Formula  Symmetry  Case  Method  Remark  Result
HfGeSi₂O₈  P3  -  DFT (PBEsol)  doubtful  direction-averaged hole mass mh (harmonic mean) 2.380 m0
Na2ScBiSe2S2  P2/m  +0.5% biaxial strain in the (001) plane  r2SCAN meta-GGA  -  direction-averaged hole mass mh (harmonic mean) 0.441 m0; median ħω of optical transitions 4.572 eV; strain energy per atom 0.362 meV/atom; mean biaxial stress (tension positive) 0.560 GPa